DFT results

compound & space group & system & theory & remark & result \\
\hline
P substituting for Co at the coincidence interface of Si-terminated CoSi2(111) with Ti(0001) & - & one solute atom per 0.86 nm², matched at 7:12 surface cells, rotated by 10.9°, Ti strained by -2.2% and -2.2% & DFT-PBEsol & not checked against measurements; an idealized interface, with no sites tried inside the Ti; the partner has distorted; the interface was relaxed in a higher electronic state & min E_seg vs. substitutional solute in bulk CoSi2 (E_seg < 0: segregation favored) -0.23 eV \\
dissociation of adsorbed MoO2I2 into MoO2I* and I* on Si-terminated Mo3Si(110) & - & - & harmonic transition-state theory on optB88-vdW//rev-vdW-DF2 & the same calculation in rev-vdW-DF2 missed its lab check on barriers; it probably has a faster way to split & log₁₀ of the forward rate constant kf (s⁻¹) at 200 °C 7.5; log₁₀ of the forward rate constant kf (s⁻¹) at 300 °C 8.5; log₁₀ of the forward rate constant kf (s⁻¹) at 400 °C 9.1; log10 of the site-normalized backward rate constant in s⁻¹ at unit coverages, 300 °C 8.6; log10 of the reactive sticking probability at 300 °C 0.0 \\
MoCl3(ads) → MoCl2(ads) + Cl(ads) on Si-terminated tetragonal MoSi2(112) & - & - & optB88-vdW//rev-vdW-DF2 & the same calculation in rev-vdW-DF2 missed its lab check & barrier height from the adsorbed reactant to the transition state 0.21 eV \\
gaseous TeOCl2 & - & name: dichlorooxotellurium & binary-encounter-Bethe (BEB) theory on Hartree-Fock orbitals with an ωB97M-V threshold & not checked against measurements & electron-impact total ionization cross section (TICS) at 12 eV 0.155 Å²; electron-impact total ionization cross section (TICS) at 15 eV 1.08 Å²; electron-impact total ionization cross section (TICS) at 20 eV 3.70 Å²; electron-impact total ionization cross section (TICS) at 30 eV 7.32 Å²; electron-impact total ionization cross section (TICS) at 50 eV 10.4 Å²; electron-impact total ionization cross section (TICS) at 70 eV 11.1 Å² \\
reaction Mo(CH2CHCH2)Cp(CO)2* → Mo(CH2CCH2)Cp(CO)2* + H* on Mo(321) & - & - & rev-vdW-DF2 & this method puts whole depositions too far uphill & energy of reaction with all species adsorbed separately -0.50 eV \\
clean Cu(111) surface & - & full inhibitor layer of thiophene (bound by thiophene → C4H3S* + ½ H2), 1.48 nm² cell, 4.7 molecules per nm² & rev-vdW-DF2//r²SCAN+rVV10 & r2SCAN+rVV10 missed its lab check on layers' densities and losses; the full layer is unfavourable at 200 °C and 100 Pa & mean reaction energy per molecule 0.02 eV; re-adsorption reaction energy of the least strongly bound molecule 0.15 eV \\
amorphous In-Ga-Zn-O (In:Ga:Zn = 2:3:1) & - & O atom (neighbours Ga at 1.83 Å (which has 3 O), Ga at 1.90 Å (4 O), In at 2.48 Å (6 O); 3.06 Å from the defect) at an O vacancy holding one H (charge 0; as H on metal; the missing O was bonded to 1 In and 2 Ga; nearest metals Ga at 1.8 Å, Ga at 1.9 Å, In at 2.2 Å, Ga at 3.5 Å and Ga at 3.8 Å) & HSE06 on r²SCAN geometries & not checked against measurements; a learned potential made the glass; this form is never the stable one in HSE06 & Fermi contact coupling A_iso of ¹⁷O -33.1 MHz; principal value of A(¹⁷O) with the smallest magnitude -17.7 MHz; intermediate-magnitude principal value of the ¹⁷O hyperfine tensor -18.5 MHz; oxygen-17 principal hyperfine parameter A of largest magnitude -63.2 MHz \\
bare Ru(0001) & - & reaction [C4H9S]* + Ru(EtCp)(dmpd) → dmpd* + [C4H9S]Ru(EtCp) (Ru(EtCp)(dmpd) = (2,4-dimethylpentadienyl)(ethylcyclopentadienyl)ruthenium) at a full inhibitor layer of butanethiol (bound by BuSH → C4H9S* + ½ H2; 5.7 per nm²), 1.57 nm² cell, gas at 10 Pa & transition-state theory on r²SCAN+rVV10 & not checked against measurements; from a constrained structure, not a true saddle; the final products' energy is unknown; with estimated vibrations & log10 of the net turnover frequency in s⁻¹ at 150 °C, neglecting competing reactions -78.1; log10 of the net turnover frequency in s⁻¹ at 250 °C, neglecting competing reactions -63.4; log10 of the net turnover frequency in s⁻¹ at 350 °C, neglecting competing reactions -53.3 \\
a 5-layer stack of WSe2 in AbA BcB AbA BaB AcA stacking & - & sites lettered from the bottom, anions in capitals & r²SCAN+rVV10 & not checked against measurements & conduction band minimum at 0.53 of the way along Γ–K relative to the top vacuum level -3.862 eV; layer 1 character of the conduction-band minimum (bottom layer = 1) 6 %; layer 2 character of the conduction-band minimum (bottom layer = 1) 16 %; layer 3 character of the conduction-band minimum (bottom layer = 1) 38 %; layer 4 character of the conduction-band minimum (bottom layer = 1) 33 %; layer 5 character of the conduction-band minimum (bottom layer = 1) 8 % \\
displacement of one H2O from [Mg(H2O)6]²⁺(aq) by H3SiO4⁻(aq) to form [Mg(H3SiO4)(H2O)5]⁺(aq) & - & ligand, in any protonation state: silicate & PBE0-D3(BJ)/SMD//B3LYP-D4 with 12 explicit outer waters & the same calculation in ωB97M-V/SMD missed its lab check; the method's mean absolute error on like measurements is 2.2 log units & log₁₀ K_bind (25 °C) 1.8 \\
bare Ir(111) & - & C atom (bonded to 3 H and C) of intact adsorbed EtOH, coverage 0.98 per nm² & r²SCAN ΔSCF on r²SCAN+rVV10 geometries & - & C 1s BE (vs. EF, one-point calibration to experiment) 284.37 eV \\
a 5-layer stack of WS2 in AbA BcB AbA BcB CaC stacking & - & sites lettered from the bottom, anions in capitals & r²SCAN+rVV10 & not checked against measurements & site-averaged electrostatic potential difference φ_5 − φ_4 (layers indexed bottom to top) -60.9 mV; net electron transfer from layer 4 to the overlying layer 5 1.71 ×10¹² cm⁻² \\
TiN & Fm-3m, cubic & in tension along [210], other stresses relaxed & DFT-r2SCAN & past the first instability in r2SCAN & stiffness of the softest long-wavelength acoustic mode at a tensile strain of 12.5% 50.0 GPa \\
AlN(0001) with 0.75 ML NH2 and 0.25 ML NH3 together capping every top Al atom & - & surface N atom (bonded to 2 H and Al, and to Al of the adsorbate; donating an H bond to N; level with the adsorbate-free surface's top heavy atom; one of 3 alike) beside intact adsorbed AlCl3, coverage 1.00 per nm² & HSE06 ΔSCF on r²SCAN+rVV10 geometries & its lab check passed, but had no case like this; the slab has an unscreened polarization field; the slab's own field lowers the top's lines by roughly 0.55 eV against the substrate's & N 1s core-level binding energy (CLBE, from the surface's pre-adsorption vacuum level, aligned to one measured peak) 401.95 eV; N 1s binding energy shift relative to the substrate peak 1.19 eV \\
Si(100)-(2×1):F with one F per dimer Si atom & - & one impact of a neutral 25 eV Ar atom, incident along the normal, on a line that passes 1.28 Å from F 1.5 Å above the top and 1.26 Å from Si at the top, slab at 0 K & DFT-r2SCAN & not checked against measurements; one trajectory, not a mean & total-energy difference, final state (relaxed slab, departed species at rest) minus initial state (undisturbed slab, free projectile) 1.77 eV \\
LiGe & I41/a, tetragonal & r2SCAN structure & DFT-PBEsol & - & ⟨vF⟩ 4.70 ×10⁵ m/s \\
hydroxylated (0001) surface of hexagonal La2O3 with 10.0 OH groups per nm² & - & surface O atom (bonded to 6 La; 3.2 Å below the surface's top heavy atom; one of 2 alike) & PBEsol ΔSCF on r²SCAN+rVV10 geometries & its lab check passed, but had no case like this; one of several forms of this termination; the surface is metastable, as it has a lower form; a little less sure, as it converged slowly & O 1s binding energy (referenced to the vacuum level, calibrated to one measured line) 532.09 eV \\
the gas-phase reaction Ge(OMe)4 + H2S → Ge(OMe)3(SH) + MeOH & - & - & transition-state theory on CCSD(T)//PBE0-D3(BJ) & not checked against measurements; the barrier from the reactants' complex may be much higher & log10 k_eff (s⁻¹) per molecule at 100 Pa co-reactant pressure and 200 °C -7.0; log10 k_eff (s⁻¹) per molecule at 100 Pa co-reactant pressure and 300 °C -5.4; log10 k_eff (s⁻¹) per molecule at 100 Pa co-reactant pressure and 400 °C -4.2 \\
zinc blende AlN doped with 4.17% B on the cation sites & - & stress-free, one quasi-random Al46B2N48 cell & r²SCAN+rVV10 & not checked against measurements & lattice constant a 4.336 Å \\
N on O's site in amorphous InGaZnO4 (cooled at 270 K/ps) & - & charge -1, as a nitride ion, with N bonded to Ga at 1.82 Å, In at 2.06 Å, In at 2.11 Å & DFT-r2SCAN & a learned potential made the glass & highest local vibrational mode frequency of the defect (harmonic, frozen host) 797 cm^-1; Bader charge on that N atom -1.56 e \\
the reactant complex of the gas-phase abstraction Ir(EtCp)(chd) + CH3 → Ir(cyclo[CH2CHCHCHCHCH])(EtCp) + CH4 & - & doublet; chd: 1,3-cyclohexadiene & ωB97X-D3(BJ) & - & r_C–H (bond cleaved in the reaction) 1.10 Å; bond order (Mayer) of the C–H bond broken on going from reactants to products 0.92; C-H bond distance (bond that forms during the reaction) 2.96 Å; MBO(C–H) for the bond formed during the reaction 0.00 \\
layered hexagonal (held flat) GaN with Lu on 8.33% of the cation sites & - & clamped to the wurtzite phase's (0001) plane at +1% biaxial strain, one quasi-random Ga44Lu4N48 cell & HSE06 on r²SCAN+rVV10 geometries & not checked against measurements & valence band maximum relative to that of the wurtzite film, aligned at the anions 0.43 eV; energy of the lowest unoccupied state measured from the wurtzite film's, with the anions as the common reference 0.25 eV \\
gas-phase reaction Sn(OtBu)2 → Sn(OH)(OtBu) + Me2C=CH2 & - & - & CCSD(T)//PBE0-D3(BJ) & not checked against measurements & enthalpy change of the reaction at 298 K 58.5 kJ mol⁻¹ \\
Mg-substituted wurtzite ZnO (50% cation-site substitution) & - & (0001) film at -1% biaxial strain, one quasi-random Zn24Mg24O48 cell, single domain & DFT-PBEsol & not checked against measurements & elastic constant C11 199 GPa; elastic constant C12 116 GPa; elastic constant C13 101 GPa; elastic constant C33 197 GPa; elastic constant C44 40 GPa \\
O vacancy near the interface of HfO2/SiO2 on the Si(001) substrate & - & 4.5 Å into the amorphous HfO2 from interface 2, the first interface of SiO2 with HfO2, total charge +1, reaction: H in the O vacancy → the vacancy + H on a nearby anion & DFT-HSE06 & one path at one site in one model; not checked against measurements & forward reaction barrier 1.97 eV; backward barrier 0.59 eV; energy change of the reaction (products minus reactants) 1.39 eV \\
fragmentation pathway [GeFBr]⁺ → GeBr + [F]⁺ (gas phase) & - & - & ωB97M-V//ωB97X-D3(BJ) & not checked against measurements & dissociation energy D_0 12.44 eV \\
amorphous TiO2 with 4.1 OH/nm² & - & H2O adsorbed on a full inhibitor layer of aniline (bound by aniline + OH* → C6H6N* + H2O; 2.7 per nm²), 1.46 nm² cell & rev-vdW-DF2//r²SCAN+rVV10 & r2SCAN+rVV10 missed its lab check on layers' densities and losses; one patch of a glass that a learned potential made & molecular adsorption energy, E(surface + molecule) − E(surface) − E(molecule) -0.57 eV \\
La2Zn5Pb & Cmcm, orthorhombic & r2SCAN structure, axes a < c < b & LAK + Boltzmann transport with a constant mean free path & the same calculation in r2SCAN missed its lab check; a component's sign depends on the scattering that is assumed; so anisotropic that a polycrystal's value can lie far from the mean & low-field ordinary Hall constant at 295 K for a field applied along the a direction (positive if hole-like) -5.86 ×10⁻¹⁰ m³/C; ordinary RH at 295 K (H ∥ b, low-field limit, negative if electron-like) 0.767 ×10⁻¹⁰ m³/C; ordinary part of the weak-field Hall coefficient at 295 K for H//c (RH < 0 if electron-like) -0.965 ×10⁻¹⁰ m³/C; ordinary RH at 295 K (low-field limit, directional average, negative if electron-like) -2.02 ×10⁻¹⁰ m³/C \\
BHF2/W(110) & - & - & r²SCAN+rVV10//rev-vdW-DF2 & the same calculation in rev-vdW-DF2 missed its lab check & energy of adsorption (negative = exothermic) -1.56 eV; energy of formation from HF(g), BH3(g) and H2(g) -4.57 eV \\
Ag_i in amorphous Ta40W35Si25 & - & relaxed from the largest voids, mean over sites & PBEsol on r²SCAN geometries & the same calculation in r2SCAN missed its lab check; a learned potential made the glass; other atoms move most in some hops; the glass settled further at some sites; single hops understate the barrier to diffusion & minimum single-hop barrier 1.41 eV; saddle-point solution energy of the lowest-barrier hop vs. bulk Ag 3.09 eV \\
aqueous conversion of [MoO2(C4H4O5)(H2O)2] (distorted octahedral, singlet, ligand bound by 1 alcohol O and 1 carboxyl O, protonated at carboxyl O) to [MoO2(C4H5O5)(OH)] (octahedral, singlet, ligand bound by 1 alcohol OH and 2 carboxyl O, protonated at carboxyl O and coordinated alcohol O) & - & balanced by liquid water; ligand, in any protonation state: L-malate & r²SCAN-D4/SMD//B3LYP-D4 with no outer waters & not checked against measurements & standard ΔG at 25 °C -1.0 kJ mol⁻¹ \\
isolated system of one neutral carbon atom and one neutral iodine atom & - & lowest electronic state found, relative to the separate atoms & scalar-relativistic CCSD(T) & not checked against measurements & interaction energy ΔE_int at 0.5 Å 696.2 eV; interaction energy ΔE_int at 0.6 Å 401.4 eV; interaction energy ΔE_int at 0.7 Å 242.7 eV; interaction energy ΔE_int at 0.8 Å 154.1 eV; interaction energy ΔE_int at 0.9 Å 100.6 eV; interaction energy ΔE_int at 1 Å 65.99 eV \\